Simulation summary

With r2SCAN, we obtain for Pb3SnO (space group Pm-3m) an atomic volume of 25.7 Å^3/atom. Calculations on L11 NiCu (space group R-3m) (-1% biaxial strain in the (0001) plane) with PET-OMat-S (machine-learned potential) yield an atomic volume of 11.0 Å^3/atom. With PBEsol, we obtain for tetragonal RuNiZnSn (space group P4mm) an electronic density of states near the Fermi level (within about 0.2 eV) of 0.415 states/eV per atom and a ⟨vF⟩ of 4.911 10⁵ m/s. Calculations on hexagonal Y2STe2 (space group P-6m2) with PBE yield a bulk modulus K of 47 GPa.